formula & space group & theory & bulk modulus [GPa] \\
\hline
BiScS3 (bismuth scandium sulfide) & Fddd & r2SCAN+rVV10 & 41 \\
apatite-type As3FO12Sr5 & - & r2SCAN meta-GGA & 76 \\
CsSc15In14Hf6Se42 & R-3 & r2SCAN+rVV10 & 23 \\
CoMnV5N7 (cobalt manganese vanadium nitride) & P3m1 & r2SCAN meta-GGA & 311 \\
Mn2Rh3Sb (manganese rhodium antimonide) & P-3m1 & r2SCAN meta-GGA & 185 \\
Ba2ZrWO6 (barium zirconium tungsten oxide) & Fm-3m & r2SCAN meta-GGA & 178 \\
Nd2Pd2Pb & P4/mbm & r2SCAN meta-GGA & 83 \\
FeGaCrO4 (iron gallium chromium oxide) & P4122 & r2SCAN+U & 205 \\
In2KNaPb3Th & Pmm2 & r2SCAN meta-GGA & 36 \\
W3Sb (tungsten antimonide) & P4/nmm & r2SCAN meta-GGA & 107 \\
ScMoB4 (scandium molybdenum boride) & Pbam & r2SCAN meta-GGA & 232 \\
LuCo2B2 (lutetium cobalt boride) & I4/mmm & r2SCAN meta-GGA & 153 \\
NaW3Se3 (sodium tungsten selenide) & P63/m & r2SCAN+rVV10 & 48 \\
IrZn2 & I4/mmm & r2SCAN meta-GGA & 173 \\
Ni2BeSi (nickel beryllium silicide) & Pmn21 & r2SCAN meta-GGA & 208 \\
IrPd12Pt12Cu7 & P4/mmm & r2SCAN meta-GGA & 216 \\